DFT results

Compound & System & Functional & Remark & Result \\
\hline
free-standing α-Al$_2$O$_3$(01$\bar{1}$2) thin film (corundum, R$\bar{3}$c, 8 cation layers) & planes indexed using lattice constants 4.8, 4.8, 13.0 Å, after adsorption of 3 H$_2$O on each face of the 24 Å² cell & r²SCAN+rVV10 & not checked against measurements & average metal–oxygen bond distance for surface O bonded to 3 cations 1.86 Å; mean QTAIM charge of surface O with 3 nearest-neighbour cations -1.64 e; average metal–oxygen bond distance for surface O bonded to 4 cations 1.92 Å; mean QTAIM charge of surface O with 4 nearest-neighbour cations -1.68 e; mean d(M–OH) for surface OH bonded to 1 cation 1.85 Å; net Bader charge averaged over surface OH units each bonded to 1 metal ion -0.78 e \\
a-SiO$_2$ with OH:Si = 1:6 (Si$_{36}$O$_{75}$H$_6$ cell) & reaction Si-OH + H2O → Si-OH + H2O of one molecule with one Si-OH bond, for a single site chosen for its low-energy transition state, bond length 1.61 Å, the Si under attack bound to 4 O and the departing O to 1 H and 1 Si at 120° to that bond & r²SCAN+rVV10 & barely checked against measurements; the glass is a bond-switching model; probably about 0.2 eV too low, to judge by coupled cluster on molecules & reaction barrier measured from the free molecule and the empty glass 0.61 eV; reaction barrier measured from the molecule's most stable state beside the bond 1.45 eV \\